Crystal; Case; Method; Remark; Result
layered hexagonal (held flat) GaN with Mg on 6.25% of the cation sites and W on 2.08% of the cation sites; stress-free, one quasi-random Ga44Mg3WN48 cell; DFT-PBEsol; not checked against measurements; "a-axis lattice constant 3.328 angstrom; c lattice parameter 4.687 angstrom"
(In, Y)-codoped AlN in the rocksalt structure (8.33% and 8.33% of cation sites, respectively); fully relaxed Al40In4Y4N48 supercell, one special quasi-random structure; DFT (r2SCAN); not checked against measurements; a-axis lattice constant 4.199 angstrom
In-Lu co-doped h-BN-like AlN (4.17% In, 4.17% Lu of cation sites), constrained to be planar; fully relaxed Al44In2Lu2N48 supercell, one special quasi-random structure; DFT (LDA); not checked against measurements; "a-axis lattice constant 3.318 angstrom; c lattice parameter 4.182 angstrom"
polar orthorhombic (Pca21) HfO2 with Al on 6.25% of the cation sites and H on 3.12% of the anion sites; stress-free, one quasi-random Hf30Al2O62H2 cell; hybrid DFT (HSE06); not checked against measurements; "a-axis lattice constant 5.247 angstrom; cell length b 5.005 angstrom; c lattice parameter 5.025 angstrom"
anatase TiO2 supercell of 16 formula units with 1 Ti replaced by Gd and 1 H added interstitially; lowest-energy config. found, stress = 0, SG Pm, ideal anatase axes a ≤ b; r²SCAN+rVV10; not checked against measurements; "a-axis lattice constant 3.792 angstrom; unit-cell dimension b 3.802 angstrom; unit cell parameter c 9.760 angstrom; volume per f.u. 35.18 Å3; largest departure of a unit-cell angle from 90° 0.4 °"
Sc,P-codoped polar orthorhombic Hf0.5Zr0.5O2 (Pca2₁) with 6.25% Sc and 6.25% P on the cation sites; fully relaxed Hf14Zr14Sc2P2O64 supercell, one special quasi-random structure; DFT (LDA); not checked against measurements; "a-axis lattice constant 5.194 angstrom; cell length b 4.964 angstrom; c lattice parameter 5.022 angstrom"
perovskite GdScO3; (110) film at +2% biaxial strain, space group Pnma, pseudocubic axes a ≤ b; r²SCAN+rVV10; not checked against measurements; "a-axis lattice constant 3.930 angstrom; unit-cell dimension b 3.930 angstrom; unit cell parameter c 4.028 angstrom; volume per f.u. 62.15 Å3; average cation–anion–cation bond angle between linked octahedra 141.1 °; largest departure of a unit-cell angle from 90° 2.9 °"
Zn-Hf co-doped h-BN-like Al0.67Sc0.33N (2.08% Zn, 2.08% Hf of cation sites), constrained to be planar; fully relaxed Al30Sc16HfZnN48 supercell, one special quasi-random structure; r²SCAN+rVV10; not checked against measurements; "a-axis lattice constant 3.439 angstrom; c lattice parameter 4.307 angstrom"
Y,Mo-codoped polar orthorhombic ZrO2 (Pca2₁) with 6.25% Y and 3.12% Mo on the cation sites; fully relaxed Zr29Y2MoO64 supercell, one special quasi-random structure; r²SCAN+rVV10; not checked against measurements; "a-axis lattice constant 5.283 angstrom; cell length b 5.074 angstrom; c lattice parameter 5.096 angstrom"
Cd-doped layered hexagonal ZnO (25% of cation sites, layers held flat); film constrained in plane to the (0001) net of the wurtzite phase, equibiaxial strain 0%, alloy modeled by one Zn36Cd12O48 SQS; DFT (LDA); not checked against measurements; "a-axis lattice constant 3.278 angstrom; c lattice parameter 4.824 angstrom"
rutile cell of 8 TiO2 formula units with 2 Ti replaced with Y and 1 O atom removed; lowest-energy configuration found, (101) film coherently strained to MoO2, space group P1, ideal rutile axes; DFT-PBEsol; "not checked against measurements; the film keeps a shear from its dopants' order"; "a-axis lattice constant 4.680 angstrom; unit-cell dimension b 4.855 angstrom; unit cell parameter c 3.118 angstrom"
Li-Al co-doped h-BN-like ZnO (25% Li, 25% Al of cation sites), constrained to be planar; fully relaxed Zn24Li12Al12O48 supercell, one special quasi-random structure; DFT-PBEsol; not checked against measurements; "a-axis lattice constant 3.388 angstrom; c lattice parameter 4.214 angstrom"